Cs3AgAuCl2Br3 [I4mm]
functional: r2SCAN+D4
remark: doubtful: the cell and its end members may not have kept one structure
mixing energy relative to Cs3Ag2Cl2Br3 and Cs3Au2Cl2Br3 in the I4/mmm structure: 0.765 meV/atom